Calculated properties

At the r²SCAN level, AlN (P63mc) with Ge on 1.39% of the Al sites (6.7×10²⁰ cm⁻³) (periodic array of neutral dopants, at the undoped r2SCAN lattice, no spin-orbit coupling) (remark: not checked against measurements) shows a computed average majority-spin Ge s-level energy in the gap above the valence-band edge of 3.87 eV, a computed E − E$_V$ at the bottom of the majority-spin Ge s gap level of 3.76 eV, a computed upper edge of the majority-spin Ge s in-gap level relative to the VBM of 3.90 eV, a majority-spin in-gap Ge s level occupation of 100 % and an on-site Ge contribution to the majority-channel Ge s state in the forbidden gap of 34 %.